1. reaction Rh(EtCp)(chd)* → Rh(EtCp)* + chd* on Rh(111) precovered with 1.3 (EtCp) per nm², 1.57 nm² cell, chd: 1,3-cyclohexadiene: harmonic transition-state theory on optB88-vdW//rev-vdW-DF2 (remark: the same calculation in rev-vdW-DF2 missed its lab check on clean surfaces' barriers; a lower path may have been missed; only an estimate, as no saddle converged; may be too fast, as any rise to the separated fragments isn't counted) log10 of the forward rate constant in s⁻¹ (200 °C) -13.6, log10 of the forward rate constant in s⁻¹ (300 °C) -8.9, log10 of the forward rate constant in s⁻¹ (400 °C) -5.6, log10 of the reaction probability per collision from the gas (300 °C, if the layer doesn't block it) -14.8